Simulation summary

tetragonal AlCoGe (100) surface [P4/nmm], film thickness 7.8 Å / optB86b-vdW / net magnetization 0.00 μ_B/atom